Computed values

* Rb2Si4O9 (P63/m, No. 176), gap: G0W0, wavelength: 193, thickness: 500: an independent-particle absorption spectrum (r²SCAN, shifted to G0W0's gap) calculated blueshift of the optical absorption onset from the electronic band gap 1.29 eV, refractive index at a wavelength of 193 nm 1.66, optical anisotropy Δn (193 nm) 0.023
* RhBiO3 (Cmcm, No. 63), gap: HSE06, wavelength: 589, thickness: 500: an independent-particle absorption spectrum (r²SCAN, shifted to HSE06's gap) calculated blueshift of the optical absorption onset from the electronic band gap 0.32 eV, refractive index at a wavelength of 589 nm 3.23, optical anisotropy Δn (589 nm) 0.304
* Al2Si2B2O10N2PH (P1, No. 1), gap: HSE06, wavelength: 589, thickness: 500: an independent-particle absorption spectrum (r²SCAN, shifted to HSE06's gap) calculated blueshift of the optical absorption onset from the electronic band gap 1.15 eV, refractive index at a wavelength of 589 nm 1.61, optical anisotropy Δn (589 nm) 0.090
* TiZn4Ge2SiN8 (P2, No. 3), gap: HSE06, wavelength: 589, thickness: 500: an independent-particle absorption spectrum (r²SCAN, shifted to HSE06's gap) calculated blueshift of the optical absorption onset from the electronic band gap 0.30 eV, refractive index at a wavelength of 589 nm 2.40, optical anisotropy Δn (589 nm) 0.034